DFT results

Al₂InN₄Sc (P2/m), ε_biax = +2% in the (001) plane | optB86b-vdW | cell volume per atom 10.5 A^3/atom
InMgSnZn (P3m1) | r2SCAN+SOC | formation energy per atom 0.03 eV atom⁻¹
cubic BaF₂, ε_biax = -1.6% in the (110) plane | optB88-vdW | elastic strain energy 3.484 meV atom⁻¹ | mean in-plane normal stress in the tension-positive convention -1.592 GPa
NbNi₅ (F4̄3m) | PET-OMat-S (machine-learned potential) | G_VRH 98.03 GPa | Hill-averaged Young's modulus 253.6 GPa | elastic stiffness constant C11 317.9 GPa | elastic stiffness constant C12 148.3 GPa | elastic stiffness constant C44 108.0 GPa | ν_VRH 0.294